DFT results

compound; case; functional; remark; ¹⁷O C_Q [MHz]
low-density non-crystalline InGaZnO4 (mass density 5.24 g/cm³); "O atom (bonded to 1 In, 1 Ga and 1 Zn; 2.75 Å from the defect) at an O vacancy holding one H (charge -1; as H on metal; the missing O was bonded to 2 In, 1 Ga and 1 Zn; nearest metals Zn at 1.8 Å, Ga at 1.9 Å, In at 2.0 Å, In at 2.6 Å and In at 3.8 Å)"; HSE06 on r²SCAN geometries; "such values missed their lab check; a learned potential made the glass; it may ionize in a larger cell; metals trap two of the electrons, and in HSE06 such forms are almost never as stable as charge +1"; 4.71